{"formula": "Co2MnSn(100) deposited on aluminum arsenide (100), lattice match 2", "xc": "r2SCAN+rVV10", "remark": "this method failed a lab check: work of separation", "work of separation [J m⁻²]": 3.00}
{"formula": "bcc Cu(211) surface", "xc": "r²SCAN", "workfunction [eV]": 4.7, "experiment": "Cu (fcc, Fm-3m): work function 4.4 eV (polycrystal)"}
{"formula": "tetragonal WSi2", "sg": "I4/mmm", "xc": "r²SCAN", "magnetization M [μB per atom]": 0.0}
{"formula": "orthorhombic LaPtGe2(001) surface", "sg": "Cmcm, orthorhombic", "xc": "r²SCAN", "workfunction [eV]": 3.9}
{"formula": "F-43m CdS(111)A on R-3c Al2O3(0001)", "xc": "r2SCAN+rVV10 with HSE06 band edges", "valence band offset (CdS relative to Al2O3) [eV]": 1.33, "conduction band offset (CdS relative to Al2O3) [eV]": -4.75}
{"formula": "aluminum(100) deposited on erbium arsenide (100)", "xc": "r2SCAN+rVV10", "work of separation [J m⁻²]": 1.17, "minimum distance across the interface d_min [Å]": 2.56, "contact potential across the interface [eV]": 0.291}
{"formula": "indium phosphide (111)B with a CaAgP(10-10) overlayer", "xc": "r2SCAN+rVV10 with HSE06 band edges", "valence band offset (CaAgP relative to InP) [eV]": 1.19, "conduction band offset (CaAgP relative to InP) [eV]": -0.0536}
{"formula": "gold(110) deposited on strontium pyrotantalate (010)", "xc": "r2SCAN+rVV10", "minimum distance across the interface d_min [Å]": 2.53, "interfacial dipole [eV]": 0.575}